DFT results

ωB97M-V/SMD//B3LYP-D4 predicts that the fourth transition state in the aqueous cleavage of the Si-N bond of Si(NH2)2F-NHSiH3 (a cluster model of silicon nitride) by HF (2 further explicit waters, etchant at 1 mol/L, associative path; at this point: H transfer) has a Si(central)–N(leaving) Wiberg index of 0.45, an intrinsic atomic orbital partial charge on the central silicon atom of 1.85 e and a leaving N atom charge (IAO) of -0.95 e.
r²SCAN-D4/SMD//B3LYP-D4 with no outer waters and a literature proton hydration energy predicts that the aqueous half-reaction [SnCl2(H2O)4]²⁺ + 2 e⁻ ⇌ [SnCl2(H2O)2] + 2 H2O (remark: the same calculation in ωB97M-V/SMD missed its lab check; the method's mean absolute error on like measurements is 0.26 V) has an E°_red (vs. SHE) of 0.80 V.